Simulation summary

Q: What does hybrid DFT (HSE06) give for monoclinic Li2Tl3NpS6 (space group C2/m)?
A: The computed least direct gap is 1.68 eV.

Task: estimate the r2SCAN+rVV10 result for monoclinic ZnIn2Cl4 (space group P21).
Answer: computed least direct gap 2.91 eV